Simulation summary

Formula, Symmetry, System, Theory, Remark, Result
non-crystalline Ga-Zn oxide of metal composition Ga:Zn = 1:5, -, "O atom (bonded to 1 Ga and 2 Zn; 3.59 Å from the defect) at interstitial H (charge -1; as H on metal; nearest metals Zn at 1.7 Å, Zn at 1.8 Å, Zn at 2.8 Å, Zn at 3.3 Å and Zn at 3.4 Å)", DFT-r2SCAN, such values missed their lab check; a learned potential made the glass; usually not the lowest form at this charge, C_Q (e²qQ/h) of ¹⁷O 4.41 MHz; η (EFG) 0.35
amorphous In-Ga-Zn oxide (In:Ga:Zn = 5:1:3), -, "O atom (bonded to 1 In and 3 Zn; 2.96 Å from the defect) at an O vacancy holding two H (charge +2; as one H on metal and a hydroxyl; the missing O was bonded to 2 In, 1 Ga and 1 Zn; nearest metals In at 2.2 Å, Zn at 2.2 Å, In at 2.3 Å, Ga at 2.3 Å and In at 3.4 Å)", LAK on r2SCAN geometries, such values missed their lab check; a learned potential made the glass, C_Q (e²qQ/h) of ¹⁷O -1.66 MHz
stepped Au(100) surface with a single In adatom at a close-packed step, -, -, r2SCAN+rVV10, this method missed its lab check on metal adatoms, "adsorption energy of the adatom attached to the step from the lower terrace, free-atom reference (negative = bound) -3.635 eV"
free-standing (01-11) film of 6 cation layers cut from hexagonal (P-3m1) La2O3, -, "indexed on a 3.9 × 3.9 × 6.1 Å cell, 2×1 cell, with 8 H2O taken up on each face per 55 Å² cell", LDA on r2SCAN+rVV10 geometries, not checked against measurements; some molecules are loosely bound and turn easily; sensitive to the arrangement of H, absolute difference in E_vac between the top and bottom surfaces 0.00 eV
Cl occupying the oxygen site in amorphous 4:1:1 In-Ga-Zn oxide, -, -, DD-PBE0, a learned potential made the glass; not checked against measurements; the sites that gave a value needn't be typical, "standard deviation over sites of the reaction energy for filling the O vacancy from ½Cl2 (charge +2 when empty, +1 when filled, Fermi level at the CBM) 0.59 eV"
bixbyite indium oxide, -, "Al_{In}–Hf_{In} complex, charge +1, on the In site with 6 O at 2.18 Å and the In site with 6 O at 2.13 to 2.23 Å, atom: O with 1 Al at 2.05 Å, 1 Hf at 2.07 Å and 2 In at 2.30 to 2.32 Å, 2.0 Å from the defect", PBEsol ΔSCF on r2SCAN geometries, such values missed their lab check, O 1s binding energy shift with respect to the pristine bulk 0.39 eV
the gas-phase abstraction Cu(hfac)(cod) + OH → Cu(cyclo[CH2CH2CHCHCH2CHCHCH])(hfac) + H2O, -, "cod: 1,5-cyclooctadiene, hfac: hexafluoroacetylacetonate", r2SCAN-D4//ωB97X-D3(BJ), the same calculation in ωB97M-V missed its lab check on activation energies, "Δ‡H at 298 K (doublet PES, referenced to separated reactants) -82.8 kJ/mol"
Li/Zr co-doped rocksalt GaN with 12.5% Li and 25% Zr on the cation sites, -, "stress-free, one quasi-random Ga30Zr12Li6N48 cell", HSE06 on r2SCAN+rVV10 geometries, the same calculation in r2SCAN+rVV10 missed its lab check, E − E_wz 318.7 meV per formula unit
a single Si adatom on Mg(0001), -, -, transition-state theory on PBEsol with r2SCAN+rVV10's prefactor, "the same calculation in r2SCAN+rVV10 missed its lab check on barriers; the prefactor is assumed, and may be tenfold off", rate per path of the adatom exchange mechanism with a surface-layer atom at 25 °C 6.7e+08 s⁻¹; rate per path of the adatom exchange mechanism with a surface-layer atom at 100 °C 4e+09 s⁻¹; rate per path of the adatom exchange mechanism with a surface-layer atom at 250 °C 3.1e+10 s⁻¹; rate per path of the adatom exchange mechanism with a surface-layer atom at 400 °C 9.8e+10 s⁻¹
V (vanadium), "Im-3m, no. 229", "F_{i} migration, at the highest saddle for diffusion in three dimensions, F next to 4 V", DFT-r2SCAN, "run without spin, though r2SCAN would give the crystal moments; rough, from a coarse k-mesh", Ω_rel 11.1 Å3
Mo2C (dimolybdenum carbide), "Pbcn, no. 60", "N_{i} migration, at rest N takes a site of C and pushes that atom out, at the highest saddle for diffusion in three dimensions, N next to 4 Mo, host C displaced off the lattice sites", DFT-r2SCAN, "rough, from a coarse k-mesh", Ω_rel 11.6 Å3
wurtzite-type Al0.75Sc0.25N containing O at 6.25% of anion sites and charge-balancing cation vacancies at 2.08% of cation sites, -, "(0001) film at -2% biaxial strain, one quasi-random Al35Sc12N45O3 cell, lowest unconstrained path found for polarization reversal in 48 formula units", DFT-r2SCAN, not checked against measurements, activation barrier for ferroelectric switching 73.1 meV per formula unit